Within transition-state theory on r²SCAN+rVV10, the reaction O-H* + MoCl5 → O-MoCl4* + HCl at a full inhibitor layer of 1-octanethiol (bound by OctSH + OH* → C8H17S* + H2O; 4.5 per nm²) on amorphous Al2O3 with 7.2 OH/nm² (1.11 nm² periodic slab, gas held at 10 Pa) (remark: not checked against measurements; a higher saddle may lie on the way; from a constrained structure, not a true saddle; one patch of a glass that a learned potential made; the slab has a lower form; with estimated vibrations) is found to have a log10 of the attempt frequency for reaction from the adsorbed state in s⁻¹ at 400 °C of 10.3 and a log10 of the forward rate constant from the adsorbed state (s⁻¹) at 400 °C of -8.8. Within HSE06//r²SCAN+rVV10, the reaction HF(g) → HF(surface, split or whole) on β-Si3N4(0001) surface with initial F and NH coverages of 6.0 and 6.0 nm⁻², respectively, after uptake of 5.3 HF per nm² (1.50 nm² slab cell) (remark: not checked against measurements; a rebuilt layer, which a real surface needn't reach) is found to have an average reaction energy from zero to this coverage of -0.82 eV and an average ΔE of reaction over the coverage range from 4.0 per nm² to the present coverage of -0.92 eV. O hopping between interstitial positions in TiSi (Pnma) (along the [010] axis of maximum diffusivity) was studied in r²SCAN+rVV10 + harmonic transition-state theory on rescaled r²SCAN geometries and vibrations (remark: not checked against measurements; most of the impurity would be trapped at vacancies, so a measured diffusivity would be lower), where its log₁₀ D (D in m²/s) at 100 °C equals -15.8, its log₁₀ D (D in m²/s) at 400 °C equals -11.7, its log₁₀ D (D in m²/s) at 800 °C equals -9.9, its Arrhenius activation energy Ea of diffusion at 400 °C equals 0.67 eV and its log10 of the diffusion pre-exponential factor D0 (m²/s) at 400 °C equals -6.7. Within RPBE on rescaled r²SCAN geometries, a suspended 1.63 nm diameter [110]-oriented nanowire of CoSi2 (Fm-3m) (63 atoms/cell, cell formula Co21Si42) is found to have a g(EF), electronic density of states per atom at the Fermi level of 0.433 states/(eV atom). The reaction O-MoCl4* + H2O → O-MoCl3(OH)* + HCl (co-reactant's ligand exchange; following O-H* + MoCl5 → O-MoCl4* + HCl; the grafted Mo is bonded to two O of the surface) on m-HfO2(-111) surface with mixed hydroxylation, 2.3 bridging and 2.3 terminal OH per nm² (in-plane supercell area 1.31 nm²) was studied in rev-vdW-DF2//r²SCAN+rVV10 (remark: r2SCAN+rVV10 missed its lab check on barriers; a higher saddle may lie on the way; the barrier may be largely the molecule's release from another site), where its Ea from the adsorbed state equals 1.90 eV, its saddle-point energy relative to the separated reactants equals 0.63 eV and its reverse barrier from the adsorbed products equals 0.49 eV. Substitutional Co on the Al site in wurtzite AlN (q = -1, S = 3/2, n_def = 1×10²⁰ cm⁻³, without phonon–carrier scattering, orientational average) was studied in HSE06 (partly with r²SCAN force constants) + T-matrix and Boltzmann transport (remark: the same calculation in r2SCAN missed its lab check on dopants that give free carriers; the defect's scattering is probably a little low; leaves out scattering by the defect's spin or reorientation), where its lattice thermal conductivity κL at 300 K including only the force-constant perturbation of the defect equals 240 W/(m·K). Within RPBE//rev-vdW-DF2, TiBr3(ads) on TiN(100) with N/Ti termination (remark: the same calculation in rev-vdW-DF2 missed its lab check) is found to have a chemisorption or physisorption energy (negative if bound) of -1.81 eV and a formation energy E_f with respect to solid titanium and gaseous HBr and H2 of -4.71 eV. polar orthorhombic (Pca21) Hf0.5Zr0.5O2 with Ti on 6.25% of the cation sites ((001) film at -1% biaxial strain, one quasi-random Hf15Zr15Ti2O64 cell, single domain, axis 1 the long one and 3 along the polarization as counted from fluorite) was studied in r2SCAN meta-GGA (remark: not checked against measurements), where its effective piezoelectric coefficient d33,f of a clamped film along the film normal equals -3.22 pm/V. Within DFT (PBEsol), tetragonal ZrO2:Ce (P42/nmc, Ce at 6.25% of cations) (epitaxially strained to the (001) plane of the polar phase at +1% biaxial strain, in its own lowest-energy orientation, single Zr30Ce2O64 SQS) (remark: not checked against measurements) is found to have an average ion-clamped dielectric constant ε∞ of 5.68. Within LAK on r²SCAN geometries, an O atom (bonded to 2 In and 1 Ga; 3.40 Å from the defect) at an O vacancy holding one H (charge -1; as H on metal; the missing O was bonded to 2 Ga and 1 Zn; nearest metals Ga at 1.6 Å, Zn at 1.7 Å, Ga at 2.1 Å, Ga at 3.1 Å and Zn at 3.5 Å) in a-InGaZnO4 model prepared by cooling at 3 K/ps (remark: such values missed their lab check; a learned potential made the glass; it may ionize in a larger cell; metals trap two of the electrons, and in HSE06 such forms are almost never as stable as charge +1) is found to have a NQCC C_Q for ¹⁷O of 5.25 MHz. Within ωB97M-V//ωB97X-D3(BJ), the gas-phase dissociative electron attachment e⁻ + PdOCl → PdO + Cl⁻ (remark: not checked against measurements) is found to have an Eth (thermochemical, 0 K) of -0.73 eV. the gas-phase dissociative ionization e⁻ + OsMe4 → OsMe3 + CH3⁺ + 2 e⁻ was studied in ωB97M-V//ωB97X-D3(BJ) (remark: not checked against measurements), where its Eth (thermochemical, 0 K) equals 12.65 eV. Within HSE06 hybrid DFT, the •Ge≡O3 defect near the GeO2/Ge(001) interface (depth 3.6 Å in a-GeO2 from interface 2, Fermi level at the Ge valence-band maximum, referenced to H2 molecules) (remark: one site in one model; not checked against measurements) is found to have a formation energy of the defect in charge state 0 relative to the same site passivated by hydrogen of 1.28 eV and a formation energy of the defect in charge state -1 relative to the same site passivated by hydrogen of 1.89 eV. Within PBE0-D3(BJ)//ωB97X-D3(BJ), the gas-phase dissociative electron attachment e⁻ + acnac → CH3CCHC(O)CH3⁻ + NMe (parent molecule: the neutral radical of the 4-methylamino-3-penten-2-onato ligand) (remark: not checked against measurements) is found to have an Eth (thermochemical, 0 K) of 2.70 eV. gaseous MoH2Cl3⁺ (triplet, rearranged, cation of: trichlorodihydridomolybdenum) was studied in r²SCAN-D4//ωB97X-D3(BJ) (remark: the singlet is spin-contaminated, so the true gap is probably about twice this), where its singlet–triplet splitting ΔEST (singlet minus triplet, no ZPE) equals 0.29 eV. Within optB88-vdW//rev-vdW-DF2, the reaction CHC* → C2* + H* on Si-terminated C54-TiSi2(111) (remark: the same calculation in rev-vdW-DF2 missed its lab check; the surface itself rearranges) is found to have an energy barrier for the surface reaction from the adsorbed initial state of 1.23 eV. Within HISS, substitutional Li on the In site in cubic In2O3 (In site with 6 O ligands, mean bond length 2.19 Å, net spin moment 1 μB when the charge is +1 and 0 μB when it is 0) (remark: the same atoms are lower as another defect; this method missed its lab check) is found to have a (0/+1) donor level above the valence band of 1.13 eV and a (0/+1) donor level below the conduction band of 2.42 eV. The reaction Mg-O + H2O → Mg-OH + H-O of one molecule with one Mg-O bond in MgAl2O4 in non-crystalline form (at one 2.27 Å bond picked for a low transition state, with the attacked Mg bonded to 5 O, and the leaving O to 2 Al and 2 Mg at angles of 86°, 89° and 127° to the bond, at the transition state) was studied in r²SCAN+rVV10 (remark: a learned potential made the glass; other bonds change too), where its Mg(attacked)–O(leaving) distance equals 3.04 Å, its d(Mg–O) between the attacked atom and the O from the molecule equals 2.05 Å, its distance d(O–H) between the molecule's O and the H being transferred equals 1.16 Å and its distance between the leaving O and the transferred H equals 1.31 Å. An In atom (bonded to 6 O; 2.55 Å from the defect) at interstitial H (charge -1; as a hydroxyl; nearest metals Ga at 2.4 Å, Ga at 2.5 Å, In at 2.6 Å, Zn at 3.0 Å and In at 3.1 Å) in amorphous In-Ga-Zn-O (In:Ga:Zn = 5:1:3) was studied in r2SCAN meta-GGA (remark: such values missed their lab check, which had only other elements; a learned potential made the glass; it may ionize in a larger cell; metals trap two of the electrons, and in HSE06 such forms are almost never as stable as charge +1; includes a lasting rearrangement of the glass), where its C_Q(¹¹⁵In) equals -106 MHz and its quadrupole asymmetry parameter η equals 0.71. Within HSE06 on r²SCAN geometries, an Cu atom dissolved interstitially in amorphous SiOCN with 11% H content (charge state 0, averaged over the lowest-energy site in each cell) (remark: not checked against measurements; the glass is a bond-switching model) is found to have a solution energy (atomic Cu reference) of -1.07 eV. Within harmonic transition-state theory on r²SCAN+rVV10//rev-vdW-DF2, the reaction Rh(CH2CHCHCH2)(Cp)* + O* → Rh(CH2CHCCH2)(Cp)* + OH* on Rh(211) (remark: the same calculation in rev-vdW-DF2 missed its lab check on barriers; the slab's lower magnetic state isn't used) is found to have a log10 of the forward rate constant in s⁻¹ at 200 °C, per site at unit coverages of 0.3, a log10 of the forward rate constant in s⁻¹ at 300 °C, per site at unit coverages of 2.4, a log10 of the forward rate constant in s⁻¹ at 400 °C, per site at unit coverages of 3.9 and a log10 of the reverse rate constant in s⁻¹ at 300 °C, per site at unit coverages of -5.8. The reaction O-H* + ZrCl4 → O-ZrCl3* + HCl at a full inhibitor layer of (dimethylamino)trimethylsilane (bound by SiMe3(NMe2) + H* → SiC3H9* + C2H7N; 2.8 per nm²), less one molecule per cell, on amorphous SiO2 with 4.1 OH/nm² (1.45 nm² periodic slab, gas held at 10 Pa) was studied in transition-state theory on optB88-vdW//r²SCAN+rVV10 (remark: not checked against measurements; one patch of a glass that a learned potential made; the slab has a lower form; with estimated vibrations), where its Arrhenius activation energy of the reaction from the adsorbed state at 250 °C equals 0.62 eV, its log10 of the forward rate constant from the adsorbed state (s⁻¹) at 250 °C equals 7.2, its log10 of the rate constant of the reverse reaction in s⁻¹ at 250 °C equals 10.8, its Ea,des of the gaseous product at 250 °C (Arrhenius) equals 0.40 eV, its lg(k_des/s⁻¹) for gaseous product desorption, T = 250 °C equals 11.7 and its log10 of the reactive sticking coefficient at 250 °C equals -0.7. Within r²SCAN+rVV10, t-phase (P42/nmc) Hf0.5Zr0.5O2 with Mo dopants on 12.5% and compensating vacancies on 6.25% of the cation sublattice (fully relaxed, single Zr14Hf12Mo4O64 SQS) (remark: the tetragonal cell is distorted, and is tetragonal only on average) is found to have an average volume per cation of 33.74 Å3. Within r²SCAN on PBEsol geometries, randomly distributed Si vacancies in VSi2 (P6222) (defect-to-lattice-site ratio 12.2:100, corresponding to 18% of the silicon positions) (remark: the lattice partly rebuilt itself on relaxing; a cell changed shape, which a film might not allow) is found to have an approximate percentage of the projected density of states at EF on V atoms of 91 % and an approximate percentage of the projected density of states at EF on Si atoms of 9 %.